Calculated properties

crystal	symmetry	case	theory	calculated bandgap energy [eV]	measured
Si2GeN4	P21/m	+2% uniaxial strain along [100], other dimensions held	HSE06@PBE	5.23	-
orthorhombic NbTi3O8	Pmm2	-	PBE	0.00	-
InAlPAs	Pmm2	-	PBE	0.89	-
rhombohedral scandium orthoaluminate	R32	-	LDA	4.33	-
cubic AuSn2	Fm-3m	-	WC	0.00	AuSn2 (Pbca): band gap 0 eV (a metal, no gap)
orthorhombic BiPSe4	Cmcm	-	PBEsol	0.18	-
hexagonal KCo2Zn9	P6/mmm	P = 6 GPa	r2SCAN	0.00	-
cubic perovskite yttrium monoaluminate	-	-	PW91	2.85	-
GeSi9	R3m	-1.5% biaxial strain in the (0001) plane	PBEsol	0.27	-
Mg2STe	P3m1	-	PBE0@PBE	3.04	-
orthorhombic LaMnCo	Imma	+3% equibiaxial strain in (001)	LDA (VWN)	0.00	-
tetragonal In5N2P2As	I-4m2	-1% equibiaxial strain in (001)	PBEsol	0.00	-
As4S4TeSe	Imm2	-1.5% uniaxial strain along [100]	HSE06@PBE	2.16	-
trigonal MgNi2O3	P-3m1	-	PBE+U	3.08	-
monoclinic AgBiBr4	P2/m	P = 1 GPa	PBE0@PBE	3.25	-
monoclinic Na2AgBi3S6	C2/m	+0.5% equibiaxial strain in (001)	r2SCAN	1.21	-